the gas-phase reaction BMe2(NMe2) → BHMe2 + MeN=CH2
functional: ωB97M-V//PBE0-D3(BJ)
remark: not checked against measurements
single-step barrier height in enthalpy at 298 K: 246.6 kJ mol⁻¹
G_TS − G_reactants at 298 K and 1 bar, single step: 249 kJ mol⁻¹
G_TS − G_reactants at 500 K and 1 bar, single step: 249 kJ mol⁻¹
G_TS − G_reactants at 700 K and 1 bar, single step: 249 kJ mol⁻¹

nitrogen-on-oxygen substitutional defect in amorphous indium-gallium-zinc oxide (In:Ga:Zn molar ratio of 1:1:2), O site originally coordinated by Ga (1.90 Å), two Zn (2.08 and 2.25 Å) and In (2.09 Å)
functional: HSE06
remark: a learned potential made the glass; not checked against measurements, and a related check on crystals missed; one site in one model
(1+/1−) charge transition level above the VBM: 0.98 eV

amorphous In-Zn-O with In:Zn = 1:2, Zn atom (bonded to 4 O; 3.46 Å from the defect) at interstitial H (charge +1; as a hydroxyl; nearest metals Zn at 2.3 Å, Zn at 2.4 Å, In at 2.4 Å, Zn at 2.4 Å and In at 2.8 Å)
functional: r2SCAN
remark: such values missed their lab check; a learned potential made the glass
⁶⁷Zn quadrupolar coupling constant C_Q: 33.3 MHz
asymmetry parameter of the nuclear quadrupole interaction: 0.25

interstitial metal atom, Ru, in a-SiN:H with hydrogen concentration of 20 at.%, mean of per-cell minimum-energy sites
functional: r2SCAN
remark: not checked against measurements; the glass is a bond-switching model; charge or spin leaves the guest in some cells; an electronic state is unsure; the guest binds to a flaw of the glass in some cells; inside a band
(4+/3+) charge transition level above the VBM: -0.98 eV
(3+/2+) charge transition level above the VBM: -0.40 eV

a-HfO2 with a surface OH coverage of 6.7 per nm², reaction O-H* + Hf(MeCp)2Me(OMe) → O-Hf(MeCp)2Me* + MeOH (Hf(MeCp)2Me(OMe) = methoxo(methyl)bis(methylcyclopentadienyl)hafnium) at a full inhibitor layer of trimethoxy(propyl)silane (bound by Si(nPr)(OMe)3 + H* → SiC5H13O2* + CH4O; 2.5 per nm²), cell footprint 1.19 nm²
functional: HSE06-D3(BJ)//r2SCAN+rVV10
remark: not checked against measurements; a structure isn't fully relaxed; from a constrained structure, not a true saddle; one patch of a glass that a learned potential made
saddle-point energy relative to the isolated reactants: 3.83 eV
activation energy from the adsorbed state: 4.68 eV
transition-state energy difference between the inhibited and uninhibited surfaces (inhibited − uninhibited, each at its best site): 4.68 eV

the reaction Ni(CH3CH(CH2)NC(CH3)NCH(CH3)CH3)* → Ni* + CH3CH(CH2)NC(CH3)NCH(CH3)CH3* on Al/Ni-terminated NiAl(110)
functional: harmonic transition-state theory on optB88-vdW//rev-vdW-DF2
remark: the same calculation in rev-vdW-DF2 missed its lab check on barriers; the saddle has no imaginary mode on a rigid slab
200 °C forward rate constant, log10(k/s⁻¹): 7.9
300 °C forward rate constant, log10(k/s⁻¹): 8.7
400 °C forward rate constant, log10(k/s⁻¹): 9.2
log10 k_b (s⁻¹ per site, unit coverages) at 300 °C: 10.0

the aqueous conversion of [MoOF3(OH)(H2O)]⁻ (distorted octahedral, doublet) to [MoOF3(OH)]⁻ (trigonal bipyramidal, doublet), balanced by liquid water
functional: r2SCAN-D4/SMD//B3LYP-D4 with no outer waters
remark: not checked against measurements
standard free energy change ΔG° at 25 °C: -3.4 kJ mol⁻¹

ordered Hf0.5Zr0.5O2 [Cmmm], P at an interstitial site (P_i)
functional: DD-RSH-CAM
remark: a lower state may be missing; a charge may not be stable; this method missed its lab check on levels
zero-phonon line energy E_ZPL for capture of a hole by the defect with charge -4: 5.65 eV
reorganization energy for hole capture by the q = -4 defect: 0.66 eV
average phonon energy ⟨ħω⟩ for hole trapping at a defect of charge -4: 65 meV
lower bound on the Huang–Rhys factor S for hole capture in charge state -4: 10.1
classical NMP hole-capture barrier (initial charge state -4): 9.49 eV
PL peak position for radiative hole capture by the -4 charge state: 4.99 eV